First-principles data

* wurtzite zinc(II) oxide, Ag-N pair (Ag(Zn)–N(O)), charge 0, spin 1, about C1 symmetry, nucleus: Zn with 3 O at 1.95 Å and 1 N at 2.08 Å, 2.08 Å from the atom with the most spin: hybrid DFT (HSE06) (remark: the ground state is unsure; the isotropic part lacks core polarization) zinc-67 hyperfine interaction along the principal axis of weakest coupling 0.08 MHz, zinc-67 hyperfine interaction along the principal axis of intermediate coupling strength -12.0 MHz, zinc-67 hyperfine interaction along the principal axis of strongest coupling -13.8 MHz